crystal  space group  functional  real relative permittivity (n² − k²) at 633 nm  Im(ε) at 633 nm
Pd3CuGe2  Ibam  r²SCAN  -6.1  17